DFT results

At the HSE06 level, TlIF4 in C2/m shows a net moment of 0.00 μB/atom.
According to rev-vdW-DF2, NaSiO in P-3m1 has a net moment of 0.00 μB/atom.
According to r2SCAN, PdBeSi in F-43m has a net moment of 0.00 μB/atom.
According to r2SCAN, Li2MgO2 in P-3m1 has a net moment of 0.00 μB/atom.
At the r²SCAN+D4 level, NbCl2F2 in Immm shows a net moment of 0.00 μB/atom.
According to r2SCAN, Nb3Re3Si2C in P-62m has a net moment of 0.00 μB/atom.
According to r²SCAN+rVV10, CsCaI3 in P63/mmc has a net moment of 0.00 μB/atom.
At the r²SCAN+rVV10 level, Ba2PdH6 in C2/m shows a net moment of 0.00 μB/atom.
At the r2SCAN level, Hf2CN in R-3m shows a net moment of 0.00 μB/atom.
At the PBEsol level, Lu2OsAu in Fm-3m shows a net moment of 0.00 μB/atom.
According to r2SCAN, AcSeBr in P21/c has a net moment of 0.00 μB/atom.
At the PBEsol level, LaBi3O4S2 in Pm shows a net moment of 0.00 μB/atom.
At the r2SCAN level, CaSnP2 in P3m1 shows a net moment of 0.00 μB/atom.
At the PBEsol level, PrPd2Bi in Fm-3m (remark: 4f moments left out) shows a net moment of 0.00 μB/atom.
At the r2SCAN level, CaLaBe2Si2 in P-3m1 (remark: the magnetic order is undecided) shows a net moment of 0.05 μB/atom.
At the r2SCAN level, Ba4Pd3Si5 in R3 shows a net moment of 0.00 μB/atom.
At the r2SCAN level, CaSb in P63/mmc shows a net moment of 0.00 μB/atom.
According to r²SCAN+rVV10, CuRhBr4 in P2/m has a net moment of 0.00 μB/atom.
At the r²SCAN+D4 level, BrCl in P4122 shows a net moment of 0.00 μB/atom.
According to r2SCAN, Li2CaPd2O4 in C2/m has a net moment of 0.00 μB/atom.
At the r2SCAN level, ScRh3B2 in Cm shows a net moment of 0.00 μB/atom.
According to r²SCAN+U, MoF3 in R-3c has a net moment of 0.00 μB/atom.
At the r2SCAN level, TiMn in Pm-3m (remark: the magnetic order is undecided) shows a net moment of 0.47 μB/atom.
According to r²SCAN+rVV10, Ca3BiBr3 in Pm-3m has a net moment of 0.00 μB/atom.